Simulation summary

According to DFT (r2SCAN), the (211) facet of MnAuHg intermetallic (I4mm) has a surface formation energy of 0.89 J m-2. At the r2SCAN+rVV10 level, the (010) surface of CuHgZnAlTe4 (Pc) shows a surface formation energy of 0.33 J m-2. According to DFT (r2SCAN), the (331) facet of titanium osmium iridium germanide Ti2OsIr2Ge2 (F-43m) (remark: may be polar) has a surface formation energy of 2.14 J m-2. At the DFT (r2SCAN) level, the (102) facet of lithium zinc nitride Li13Zn11N12 (Pmm2) shows a surface formation energy of 0.91 J m-2. According to r2SCAN+rVV10, the (100) facet of Ba4HfBi4 intermetallic (P-43n) has a surface formation energy of 0.66 J m-2. At the r2SCAN+rVV10 level, the (110) facet of ordered Hg0.75Zn0.25Te (I-42m) shows a surface formation energy of 0.30 J m-2. According to DFT (r2SCAN), the (114) facet of iron zinc boride Fe5ZnB2 (I4/mcm) has a surface formation energy of 2.24 J m-2. At the DFT (r2SCAN) level, the (001) facet of Sc2P3N7 (P-421m) shows a surface formation energy of 1.99 J m-2. According to DFT (r2SCAN), the (30-32) facet of Al2TeO6 (P321) has a surface formation energy of 1.60 J m-2. According to r2SCAN+rVV10, the (0001) surface of CeThO4 (P-3m1) has a surface formation energy of 0.65 J m-2. According to DFT (r2SCAN), the (001) facet of MgNi14In4SbN4 (P21/m) (no spin) has a surface formation energy of 0.88 J m-2. At the DFT (r2SCAN) level, the (10-12) facet of sodium aluminum silicide NaAlSi (P63/mmc) (remark: perhaps lowered by a distortion) shows a surface formation energy of 0.46 J m-2. At the DFT (r2SCAN) level, the (011) surface of Ag15Cd8ZnAlGe7Se32 (P1) shows a surface formation energy of 0.35 J m-2. According to DFT (r2SCAN), the (023) facet of lanthanum nickel nitride La4NiN2 (Cmcm) has a surface formation energy of 0.71 J m-2. According to DFT (r2SCAN), the (0001) facet of Ta2CS (P3m1) has a surface formation energy of 0.06 J m-2. According to DFT (r2SCAN), the (103) facet of Fe2Co intermetallic (P4/mmm) has a surface formation energy of 2.69 J m-2.